compound  symmetry  lab value  theory  result
PtNi₃Na₃O₈  R3̄  -  r2SCAN+U  mass density 5.79 g/cm3; energy above the convex hull of competing phases 13 meV/atom
TcBe₂N₃  Cm  -  r²SCAN  mass density 4.92 g/cm3; energy above the convex hull of competing phases 244 meV/atom; E_coh 5.29 eV atom⁻¹; density of states at the Fermi level 0.11 per eV per atom
Ta2TcN2  I4/mmm  -  r²SCAN  mass density 14.20 g/cm3; E_coh 7.44 eV atom⁻¹; density of states at the Fermi level 0.106 per eV per atom
VO₂  I4/m  VO2 (P21/c): density 4.68 g/cm³  r2SCAN+U  mass density 3.82 g/cm3; energy above the convex hull of competing phases 51 meV/atom
NbCs₂F₆  C2/m  -  GGA-PBE  mass density 4.20 g/cm3; energy above the convex hull of competing phases -29 meV/atom; E_coh 4.72 eV atom⁻¹
AgTiF6  P-1  -  r2SCAN+U  mass density 4.03 g/cm3; energy above the convex hull of competing phases -6 meV/atom
1T-HfS2  P-3m1  density 6.03 g/cm³ (hexagonal, theoretical density)  vdW-DF3-opt2  mass density 6.14 g/cm3
SnCoCsO₄  Pmmn  -  r2SCAN+rVV10  mass density 5.71 g/cm3; energy above the convex hull of competing phases 7 meV/atom; E_coh 4.65 eV atom⁻¹